DFT results

C₆Ta₅Zr (space group P3̄m1) / GGA-PBEsol / volume 11.2 Å³ per atom